tungsten ruthenium iridium oxide (W₂RuIrO₈) [Cmm2, orthorhombic] by GGA-PBEsol -> E_f -1.53 eV per atom